DFT results

formula  case  functional  remark  shortest Al–O bond [Å]  longest Al-O bond distance [Å]  Al–Cl bond length to the adsorbate [Å]
amorphous Al2O3 with 7.2 OH per nm²  surface Al atom (bonded to 4 O, and to Cl of the adsorbate; 1.5 Å below the adsorbate-free surface's top heavy atom) beside reacted HCl (split into Cl (on Al) and H (on O)), coverage 0.90 per nm²  r²SCAN+rVV10  one small patch, and a learned potential made the glass; the surface is metastable, as it has a lower form; other products may be lower  1.77  2.08  2.15